According to r2SCAN meta-GGA, a Zn atom (bonded to 4 O; 3.61 Å from the defect) at an O vacancy holding one H (charge -1; as H on metal; the missing O was bonded to 2 In and 1 Ga; nearest metals Ga at 1.7 Å, In at 1.9 Å, Ga at 3.3 Å, Zn at 3.6 Å and In at 3.7 Å) in amorphous InGaZnO4 of low density (4.75 g/cm³) (remark: such values missed their lab check; a learned potential made the glass; it may ionize in a larger cell; metals trap two of the electrons, and in HSE06 such forms are almost never as stable as charge +1) has a quadrupole coupling C_Q of ⁶⁷Zn of 29.0 MHz and a field-gradient asymmetry η of 0.55.